DFT results

Cd5Mg2S6Se (No. 160); AK13; electron band mass: 0.35 m₀
Sc2GeO4 (No. 166), 3 GPa; r²SCAN; electron band mass: 0.62 m₀
C4H6N4O3Se2 (No. 2), keeping the C4H6N4O3S2 lattice; HSEsol; electron band mass: 2.04 m₀
C4H20B4Cl2P2O6 (No. 2); rVV10 (remark: doubtful); electron band mass: 8.40 m₀
V2MoO8 (No. 35); PBEsol+U; electron band mass: 0.85 m₀
Rb2SrCaAsP (No. 6), -1.5% axial strain in the [100] direction; HSE06; electron band mass: 0.25 m₀
YAgTe2 (No. 12); LAK (remark: doubtful); electron band mass: 0.80 m₀
Ga2CS (No. 122); HSEsol; electron band mass: 0.33 m₀
BeMg2Te3 (No. 36); PBEsol (remark: doubtful); electron band mass: 0.22 m₀
AgCuBi2O2S2 (No. 115); HSE06+D3(BJ); electron band mass: 0.29 m₀
LaBi2O4Cl (P4/mmm), -0.5% biaxial strain in the (001) plane; PBEsol+D3(BJ)-ATM; electron band mass: 0.25 m₀
NiAs-type MgTe (P63/mmc), -1% uniaxial strain along [1-100]; r²SCAN; electron band mass: 0.29 m₀